{"formula": "monoclinic Ca2Pd2Ag", "sg": "C2/m, monoclinic", "xc": "PET-OMAD-S (machine-learned potential)", "volume [Å³/atom]": 21}